{"formula": "bare In0.5Ga0.5As(110)", "case": "recoil ejection of Ga from the surface, kick along the outward normal to the Ga atom, which has 3 Ga-As bonds to the surface and lies 0.84 Å below the highest atom, 1.46 nm² cell at 0 K, one trajectory after a recoil of 6.373 eV", "xc": "r2SCAN molecular dynamics", "greatest force pulling the Ga back [eV/Å]": 2.43, "rise of the Ga at the greatest force [Å]": 1.11, "angle of its flight from the normal (as the Ga comes clear) [degrees]": 10, "kinetic energy of its lateral motion (as the Ga comes clear) [eV]": 0.02, "kinetic energy of the slab (as the Ga comes clear) [eV]": 0.21, "largest displacement in the slab (as the Ga comes clear) [Å]": 0.67}